DFT results

Q: What does ωB97M-V//ωB97X-D3(BJ) give for gaseous Fe(iPr-amd) (name: (N,N'-diisopropylacetamidinato)iron) (remark: a ground state's spin is unsure)?
A: The Fe 4s share of the orbital emptied by vertical ionization is 69 %, the N 2p share of the orbital emptied by vertical ionization is 10 %, the share of the orbital emptied by vertical ionization that lies outside the free atoms' occupied shells is 15 % and the root-mean-square radius of the orbital emptied by vertical ionization is 1.9 Å.

Q: What does ωB97M-V//ωB97X-D3(BJ) give for gaseous FeCl (name: iron monochloride) (remark: a ground state's spin is unsure)?
A: The Fe 4s share of the orbital emptied by vertical ionization is 73 %, the Cl 3p share of the orbital emptied by vertical ionization is 12 %, the share of the orbital emptied by vertical ionization that lies outside the free atoms' occupied shells is 12 % and the root-mean-square radius of the orbital emptied by vertical ionization is 1.8 Å.